First-principles data

1. Ca2ZnHgAs2 (Cm): PET-MAD-S 1.6+D3(BJ) (machine-learned potential) volume 23.7 Å³ per atom
2. Mg4IrPtAl2 (P-6m2): HSE06 hybrid DFT (remark: doubtful: it includes the strain energy of another functional's geometry) formation energy -0.69 eV per atom
3. SrCaPt2Ge2Si4 (Amm2): r2SCAN meta-GGA volume 18.8 Å³ per atom
4. Mg2Hg2Te3Se (Fmm2): DFT (PBEsol) longitudinal speed of sound in a polycrystal 3.149 km/s, transverse speed of sound in a polycrystal 1.492 km/s, elastic Debye temperature 157.1 K
5. CsRbCa2AsSb (P4mm): r2SCAN+D4 volume 38.9 Å³ per atom
6. Mg2CdZnSe4 (P-4m2): TM formation energy -0.89 eV per atom
7. Pb6HfO8 (Fm-3m): DFT (PBEsol) lowest optical phonon at the zone centre (negative if imaginary) -199.5 cm⁻¹
8. ScCuAl2 (P4/mmm): r2SCAN meta-GGA density of states within about 0.2 eV of the Fermi level 0.480 states/eV per atom, mean Fermi velocity 5.984 10⁵ m/s
9. Pd3Ag (Pm-3m), -2.25% biaxial strain parallel to (001): MN12-SX density of states within about 0.2 eV of the Fermi level 0.590 states/eV per atom
10. InSiTe3 (R-3): rVV10 volume 32.2 Å³ per atom
11. SnPb2S2I2 (C2/m): PET-MAD-S 1.6 (machine-learned potential) volume 34.8 Å³ per atom
12. lithium rhenate(VII) (LiReO4) (I-4): r2SCAN meta-GGA formation energy -1.92 eV per atom [lab value: LiReO4 (phase not stated): formation enthalpy = -253.4 kcal/mol (298 K)]
13. Sc2GeTe (R-3m): revTPSS calculated band gap 0.00 eV
14. SrMgIn4Pd2 (Immm): SevenNet-0 (machine-learned potential) volume 23.7 Å³ per atom
15. SrCaAuGa (R3m), on the lattice of SrCaRhGa: HSE06 hybrid DFT density of states within about 0.2 eV of the Fermi level 0.668 states/eV per atom, mean Fermi velocity 4.608 10⁵ m/s
16. Mo2Co (I4/mcm), in the Ta2Co lattice: r2SCAN meta-GGA density of states within about 0.2 eV of the Fermi level 1.128 states/eV per atom, Drude plasma energy (mean over directions) 3.675 eV, Drude plasma energy (in the basal plane) 3.465 eV, Drude plasma energy (along c) 4.064 eV, resistivity times mean free path, ρλ (mean over directions) 9.682 10⁻¹⁶ Ω m², resistivity times mean free path, ρλ (in the basal plane) 10.81 10⁻¹⁶ Ω m²
17. ZnCdGa4O8 (C2/m): MACE-MPA-0 (machine-learned potential) transverse speed of sound in a polycrystal 3.300 km/s, elastic Debye temperature 490.5 K
18. Na2CoO2 (R-3m): DFT (PBEsol) (remark: without LO-TO splitting) highest zone-center phonon frequency 435 cm⁻¹
19. Ti2AuC (R3m): PET-OMAD-S (machine-learned potential) lowest optical phonon at the zone centre (negative if imaginary) 92.32 cm⁻¹
20. Mg2Lu2Zr (I4/mmm): HSE06 hybrid DFT density of states within about 0.2 eV of the Fermi level 0.534 states/eV per atom
21. BaZn2AgGe (I4mm), on the lattice of BaMg2AgGe: HSE06 hybrid DFT density of states within about 0.2 eV of the Fermi level 0.366 states/eV per atom
22. ordered Mg0.5Hg0.5Te (Pmn21): DFT (PBEsol) bulk modulus 39 GPa
23. Pb3SnS4 (R-3m), at 8 GPa: SCAN calculated band gap 0.00 eV
24. In4PNSb2 (Amm2): DFT (PBEsol) (remark: without LO-TO splitting) highest zone-center phonon frequency 418 cm⁻¹